Simulation summary

CaRhF6 (R-3, rhombohedral) by N12 -> density of electronic states g(E) within roughly 0.2 eV on either side of the Fermi level 0.933 states/eV per atom, spin polarization ratio near the Fermi energy -97.81 %, largest atomic spin magnetic moment 0.663 μB
RbScGeCl6 (P312, trigonal) by r2SCAN+rVV10 -> E_form -1.95 eV atom⁻¹